Calculated properties

the oxidative addition RhH(CO)3(g) + HCl(g) → RhH2Cl(CO)3(g) was studied in ωB97X-D3(BJ), where its distance in the product between the formerly bonded Cl and H atoms equals 2.92 Å, its Mayer bond order of the broken Cl-H bond in the product equals 0.00, its r(Rh–Cl) for the bond formed in the product equals 2.42 Å, its Mayer bond order (MBO) of the newly formed Rh–Cl bond in the product equals 0.83, its r(Rh–H) for the bond formed in the product equals 1.56 Å and its Mayer bond order (MBO) of the newly formed Rh–H bond in the product equals 0.82.
the oxidative addition Mo(CO)5(g) + HCl(g) → MoHCl(CO)5(g) was studied in ωB97X-D3(BJ), where its distance in the product between the formerly bonded Cl and H atoms equals 3.99 Å, its Mayer bond order of the broken Cl-H bond in the product equals 0.00, its r(Mo–Cl) for the bond formed in the product equals 2.46 Å, its Mayer bond order (MBO) of the newly formed Mo–Cl bond in the product equals 0.96, its r(Mo–H) for the bond formed in the product equals 1.70 Å and its Mayer bond order (MBO) of the newly formed Mo–H bond in the product equals 0.70.
Within ωB97X-D3(BJ), the pre-reaction complex of the gas-phase oxidative addition RhCl(PF3) + HCl → RhHCl2(PF3) (S = 1) is found to have a r_Cl–H (bond cleaved in the reaction) of 1.31 Å, a Cl–H Mayer BO (bond cleaved in the reaction) of 0.88, a r(Rh–Cl) for the bond made in the reaction of 2.86 Å, a MBO(Rh–Cl) for the bond formed during the reaction of 0.26, a r(Rh–H) for the bond made in the reaction of 2.69 Å and a MBO(Rh–H) for the bond formed during the reaction of 0.00.
the gas-phase oxidative addition NbCp(CO)3 + HCl → NbHCpCl(CO)3 was studied in ωB97X-D3(BJ), where its distance in the product between the formerly bonded Cl and H atoms equals 2.81 Å, its Mayer bond order of the broken Cl-H bond in the product equals 0.00, its r(Nb–Cl) for the bond formed in the product equals 2.50 Å, its Mayer bond order (MBO) of the newly formed Nb–Cl bond in the product equals 0.88, its r(Nb–H) for the bond formed in the product equals 1.79 Å and its Mayer bond order (MBO) of the newly formed Nb–H bond in the product equals 0.79.
the oxidative addition CuI(g) + HCl(g) → CuHClI(g) was studied in ωB97X-D3(BJ) (remark: a species has a lower, rearranged form; the path may end in a higher isomer of the product; a species is a high-lying triplet, not what would really form), where its distance in the product between the formerly bonded Cl and H atoms equals 3.71 Å, its Mayer bond order of the broken Cl-H bond in the product equals 0.03, its r(Cu–Cl) for the bond formed in the product equals 2.22 Å, its Mayer bond order (MBO) of the newly formed Cu–Cl bond in the product equals 0.66, its r(Cu–H) for the bond formed in the product equals 1.49 Å and its Mayer bond order (MBO) of the newly formed Cu–H bond in the product equals 0.87.
Within ωB97X-D3(BJ), the reactant complex of the gas-phase oxidative addition Ir(MeCp) + HCl → IrH(MeCp)Cl (triplet) is found to have a r_Cl–H (bond cleaved in the reaction) of 1.29 Å, a Cl–H Mayer BO (bond cleaved in the reaction) of 0.94, a r(Ir–Cl) for the bond made in the reaction of 2.36 Å, a MBO(Ir–Cl) for the bond formed during the reaction of 0.50, a r(Ir–H) for the bond made in the reaction of 3.00 Å and a MBO(Ir–H) for the bond formed during the reaction of 0.00.
the TS for gas-phase activation of HCl by Pt(CH3)2(CO) via oxidative addition to form PtH(CH3)2Cl(CO) (on the singlet potential energy surface) was studied in ωB97X-D3(BJ), where its breaking Cl–H bond length equals 1.79 Å, its Mayer bond order of the breaking Cl–H bond equals 0.31, its interatomic distance R(Pt-Cl) of the incipient bond equals 2.43 Å, its Mayer bond order (MBO) of the Pt–Cl bond being formed equals 0.56, its interatomic distance R(Pt-H) of the incipient bond equals 1.57 Å and its Mayer bond order (MBO) of the Pt–H bond being formed equals 0.71.
the pre-reaction complex of the gas-phase oxidative addition RhCl(PF3)2 + HCl → RhHCl2(PF3)2 (singlet state) was studied in ωB97X-D3(BJ), where its r_Cl–H (bond cleaved in the reaction) equals 1.32 Å, its Cl–H Mayer BO (bond cleaved in the reaction) equals 0.85, its r(Rh–Cl) for the bond made in the reaction equals 2.46 Å, its MBO(Rh–Cl) for the bond formed during the reaction equals 0.43, its r(Rh–H) for the bond made in the reaction equals 2.57 Å and its MBO(Rh–H) for the bond formed during the reaction equals 0.00.